Simulation summary

Calculations on the (44-83) twin boundary in WC-type TaN with RPBE (remark: not checked against measurements; a lower structure may exist) yield a GB energy of 2.528 J/m². With r2SCAN ΔSCF on r2SCAN+rVV10 geometries, we obtain for a Cl atom (in Cl5W; bonded to W; Cl-W 2.27 Å; one of 2 alike) of reacted WCl6 (split into Cl5W (on O and Zr) and Cl (on Zr)) on pristine (-111) facet of m-ZrO2 (areal coverage of 0.75 per square nanometer) (remark: not checked against measurements; other products may be lower) an initial-state term of ΔEB(Cl 2p3/2) relative to Cl attached to W in WCl6 gas of 0.03 eV. With r2SCAN + transition-state theory, we obtain for interstitial H in non-crystalline InGaZnO4 (per-site values, averaged) (remark: a learned potential made the glass; not checked against measurements; leaves out hops that are too fast for the theory, which lowers the mean) a log10 of the proton hop rate (s⁻¹) to another O, lowest-barrier hop, charge state +1, 400 °C of 8.6. With RPBE//rev-vdW-DF2, we obtain for the reaction CH3C(CH2)NC(CH2)NC(CH3)CH3* → CH3C(CH2)NC(CH2)NC(CH2)CH3* + H* on Al/Cu-terminated η2-CuAl(001) (axes b < c < a) a transition-state energy relative to the adsorbed reactant of 0.93 eV. Calculations on gaseous Cu(OH)(iPr-amd) (name: (N,N'-diisopropylacetamidinato)(hydroxo)copper) with G0W0@ωB97X-D3(BJ)//ωB97X-D3(BJ) (remark: not checked against measurements) yield an electron binding energy of occupied level 37, numbered downward from the highest with degenerate levels taken together of 15.1 eV, an electron binding energy of occupied level 38, numbered downward from the highest with degenerate levels taken together of 15.2 eV, an electron binding energy of occupied level 39, numbered downward from the highest with degenerate levels taken together of 15.3 eV, an electron binding energy of occupied level 40, numbered downward from the highest with degenerate levels taken together of 15.4 eV, an electron binding energy of occupied level 41, numbered downward from the highest with degenerate levels taken together of 15.5 eV and an electron binding energy of occupied level 42, numbered downward from the highest with degenerate levels taken together of 15.5 eV. With HSE06, we obtain for the (V_N + Ge_Ga) complex in alpha-GaN (charge +1, spin 1/2, about C3v symmetry, nucleus: Ga with 3 N at 1.94 Å, 3.19 Å from the atom with the most spin, mean of 3 alike) a nuclear quadrupole coupling constant (NQCC) of gallium-69 of 45.1 MHz, a ηQ of 0.16, a Voronoi spin population of the atom of 0.090 electrons, a Ns↑ − Ns↓ in the atom's PAW sphere of 0.014 electrons, a p-orbital spin population in the atom's PAW sphere of 0.024 electrons and a Nd↑ − Nd↓ in the atom's PAW sphere of 0.006 electrons. Calculations on the (V_Zn + Cu_Zn) complex in wurtzite ZnO (total magnetic moment 3 μB for q = 0 and 2 μB for q = -1) with r2SCAN + one-dimensional multiphonon theory with HSE06 coupling (remark: near or past the s-wave limit, so it only shows fast capture; such values missed their lab check badly, and real capture can be far faster) yield a hole capture cross section by direct multiphonon emission at 300 K for the defect in charge state -1 of 1.8e-13 cm². Calculations on an O atom (bonded to 1 Ga and 2 Zn at 1.80 to 1.92 Å) in amorphous ternary oxide containing gallium and zinc in a mole ratio of 1 to 2 (no defects, quench #3) with LAK on r2SCAN geometries (remark: such values missed their lab check; a learned potential made the glass) yield a NQCC C_Q for ¹⁷O of 4.25 MHz.